DFT results

Formula; System; Functional; Remark; Result
breaking of the silicon–germanium bond of SiH2(GeH3)-GeH3, a cluster mimicking SiGe, by the F⁻ anion with the NH4⁺ cation in water; 3 extra explicit H2O, [preassociated etchant] = 1 M, direct route, no adduct; ωB97M-V/C-PCM//B3LYP-D4; "this method missed its lab check; rough, as its top isn't a saddle; a lower path may exist; ωB97M-V's barriers for Ge and SiGe are far above those from measured etch rates"; "Gibbs energy of activation at 25 °C taken as the largest increase from the reactants or any preceding minimum 99.3 kJ mol⁻¹; base-10 logarithm of the per-bond Eyring rate in s⁻¹ at 25 °C and a pre-associated etchant concentration of 1 mol L⁻¹ -4.6"
wet-etch step in which water, with the help of H3PO4(aq), cleaves the Si-O bond of Si(OH)3-OB(OH)2 (model cluster for borosilicate glass); associative attack at 1 molar etchant, with 3 more water molecules included explicitly; ωB97M-V/SMD//B3LYP-D4; this method missed its lab check; "Gibbs energy of activation at 25 °C taken as the largest increase from the reactants or any preceding minimum 71.7 kJ mol⁻¹; log10 of the per-bond transition state theory rate in s⁻¹ at 25 °C in 1 M etchant 0.2; log10 of the bimolecular Eyring rate constant per bond (L mol⁻¹ s⁻¹, 25 °C, dilute limit) 0.2"